Computed values

GaSiTe4 (I-4), S substituting for Te, 1 in 20 by DFT (r2SCAN) -> energy of substitution -0.82 eV
zirconium titanium tin sulfide ZrTiSnS6 (P3m1), neutral interstitial tin, supercell size: 36 atoms, reference: pure elements by HSE06+D3(BJ) (remark: doubtful: it includes the strain energy of another functional's geometry) -> E_f 0.94 eV